With PBE0-D3(BJ)//ωB97X-D3(BJ), we obtain for Cl⁻ production by DEA to gas-phase HfF3Cl with HfF3 as the neutral fragment (remark: not checked against measurements) a thermochemical threshold energy at 0 K of 1.71 eV. Calculations on Br⁻ production by DEA to gas-phase CoCl2Br with CoCl2 as the neutral fragment with ωB97M-V//ωB97X-D3(BJ) (remark: not checked against measurements) yield a thermochemical threshold energy at 0 K of -2.25 eV. Calculations on the gas-phase dissociative electron attachment e⁻ + GeH3(NHtBu) → GeH3 + NHtBu⁻ with PBE0-D3(BJ)//ωB97X-D3(BJ) (remark: not checked against measurements) yield a thermochemical threshold energy at 0 K of 2.56 eV. Calculations on the gas-phase dissociative electron attachment e⁻ + GaCl(NMe2)2 → GaCl(NMe2) + NMe2⁻ with PBE0-D3(BJ)//ωB97X-D3(BJ) (remark: not checked against measurements) yield a thermochemical threshold energy at 0 K of 2.55 eV.